First-principles data

We ran PBEsol on orthorhombic ordered HgS₀.₂₅Se₀.₇₅ in Amm2, No. 38 and found that its bulk modulus is 53 GPa. When the (11-20) surface of LaZnPS in R-3m (10.8 Å film) is calculated with HSE06, the surface energy is 0.5 J/m². When tetragonal CsTl₂NbSe₄ in I4̄2m, No. 121 is calculated with HSE06, the calculated band gap is 3.0 eV. When tetragonal Ti₂FeCoSb₂ in I4̄2d, No. 122 is calculated with PBEsol, the lattice constant a is 5.842 Å, the lattice constant c is 11.69 Å, the density is 7.557 g/cm³, the mean distance to the nearest neighbour is 2.527 Å and the shortest distance between two atoms is 2.526 Å.